[PBE0-D3(BJ)//ωB97X-D3(BJ)] Ni⁻ + CO channel in DEA to Ni(CO) in the gas phase (remark: not checked against measurements; the double hybrid and the other functionals disagree): thermochemical threshold at 0 K = 0.39 eV
[CCSD(T)//ωB97X-D3(BJ)] the gas-phase dissociative electron attachment e⁻ + InMe(OSiH3) → InMe⁻ + SiH3O (remark: not checked against measurements): thermochemical threshold at 0 K = 2.64 eV
[CCSD(T)//ωB97X-D3(BJ)] the gas-phase dissociative electron attachment e⁻ + AgCl(PH3) → Ag(PH3) + Cl⁻ (remark: not checked against measurements): thermochemical threshold at 0 K = 0.79 eV
[r2SCAN-D4//ωB97X-D3(BJ)] gas-phase dissociative ionization e⁻ + GaBr3(thf) → GaBr3⁺ + THF + 2 e⁻, thf: tetrahydrofuran (remark: not checked against measurements): thermochemical threshold at 0 K = 11.33 eV
[ωB97M-V//ωB97X-D3(BJ)] F⁻ formation via the gas-phase ion-pair process CuF + e → F⁻ + Cu⁺ + e (remark: not checked against measurements): thermochemical threshold at 0 K = 8.58 eV
[PBE0-D3(BJ)//ωB97X-D3(BJ)] gas-phase DEA reaction e⁻ + BeS → Be + S⁻ (remark: not checked against measurements): thermochemical threshold at 0 K = 1.32 eV
[ωB97M-V//ωB97X-D3(BJ)] polar dissociation of an isolated ReO2F3 molecule to ReOF3⁺ and O⁻ by electron impact (remark: not checked against measurements): thermochemical threshold at 0 K = 13.68 eV
[PBE0-D3(BJ)//ωB97X-D3(BJ)] the gas-phase dissociative ionization e⁻ + ZnCpMe → ZnCp + CH3⁺ + 2 e⁻ (remark: not checked against measurements): thermochemical threshold at 0 K = 12.96 eV
[ωB97M-V//ωB97X-D3(BJ)] polar dissociation of an isolated MnBr(CO)3 molecule to Mn(CO)3⁺ and Br⁻ by electron impact (remark: not checked against measurements): thermochemical threshold at 0 K = 6.55 eV
[B2GP-PLYP-D3(BJ)//ωB97X-D3(BJ)] the gas-phase dissociative electron attachment e⁻ + Ti(OiPr)4 → Ti(OiPr)3 + OiPr⁻ (remark: not checked against measurements): thermochemical threshold at 0 K = 2.58 eV
[ωB97M-V//ωB97X-D3(BJ)] gas-phase DEA channel InCl2(NH2) + e⁻ → InCl2⁻ + NH2 (remark: not checked against measurements): thermochemical threshold at 0 K = -0.36 eV
[r2SCAN-D4//ωB97X-D3(BJ)] gas-phase dissociative ionization e⁻ + AlMe(NEt2) → Al(NEt2) + CH3⁺ + 2 e⁻ (remark: not checked against measurements): thermochemical threshold at 0 K = 11.91 eV
[ωB97M-V//ωB97X-D3(BJ)] the gas-phase dissociative electron attachment e⁻ + COCl2 → ClCO⁻ (as loosely held pieces) + Cl (remark: not checked against measurements): thermochemical threshold at 0 K = -0.15 eV
[ωB97M-V//ωB97X-D3(BJ)] gas-phase ion-pair formation e⁻ + Si(vinyl)Cl3 → Si(vinyl)Cl2⁺ + Cl⁻ + e⁻ (remark: not checked against measurements): thermochemical threshold at 0 K = 8.22 eV
[ωB97M-V//ωB97X-D3(BJ)] gas-phase ion-pair formation e⁻ + InMe2(iPr) → InMe2⁻ + iPr⁺ + e⁻ (remark: not checked against measurements): thermochemical threshold at 0 K = 8.30 eV
[CCSD(T)//ωB97X-D3(BJ)] PtH(g) + e⁻ → Pt⁻(g) + H(g) (remark: not checked against measurements): thermochemical threshold at 0 K = 1.35 eV
[PBE0-D3(BJ)//ωB97X-D3(BJ)] the gas-phase dissociative electron attachment e⁻ + MoClBr2 → MoClBr⁻ + Br (remark: not checked against measurements): thermochemical threshold at 0 K = 0.85 eV
[ωB97M-V//ωB97X-D3(BJ)] the gas-phase dissociative electron attachment e⁻ + C5Me5H → C5Me5 + H⁻, parent molecule: pentamethylcyclopentadiene (remark: not checked against measurements): thermochemical threshold at 0 K = 2.52 eV
[CCSD(T)//ωB97X-D3(BJ)] the gas-phase dissociative ionization e⁻ + SbO2Br → SbO2⁺ + Br + 2 e⁻ (remark: not checked against measurements; a ground state's spin is unsure): thermochemical threshold at 0 K = 12.39 eV
[B2GP-PLYP-D3(BJ)//ωB97X-D3(BJ)] gas-phase dissociative ionization e⁻ + GeH3(OSiMe3) → GeH3 + OSiMe3⁺ (rearranged) + 2 e⁻ (remark: not checked against measurements): thermochemical threshold at 0 K = 10.44 eV
[r2SCAN-D4//ωB97X-D3(BJ)] gas-phase dissociative electron attachment e⁻ + MoCp2H2 → MoCpH2 + Cp⁻ (remark: not checked against measurements): thermochemical threshold at 0 K = 3.08 eV
[B2GP-PLYP-D3(BJ)//ωB97X-D3(BJ)] gas-phase dissociative electron attachment e⁻ + SeCl(OiPr) → SeCl + OiPr⁻ (remark: not checked against measurements): thermochemical threshold at 0 K = 0.66 eV
[ωB97M-V//ωB97X-D3(BJ)] gas-phase DEA channel Se(NH2)2 + e⁻ → Se(NH2)⁻ + NH2 (remark: not checked against measurements): thermochemical threshold at 0 K = 0.98 eV
[ωB97M-V//ωB97X-D3(BJ)] dissociative (e,2e) reaction of gas-phase RhH leading to H⁺ and atomic Rh (remark: not checked against measurements; a ground state's spin is unsure; an atom's spin-orbit lowering may be too small): thermochemical threshold at 0 K = 16.44 eV